Compound	Symmetry	Method	Remark	Energy of mixing from PtSSe and PtSTe in the Cm structure [meV/atom]
Pt3S3TeSe2	Cm, no. 8	DFT (LDA)	doubtful: it includes the strain energy of another functional's geometry	-1.800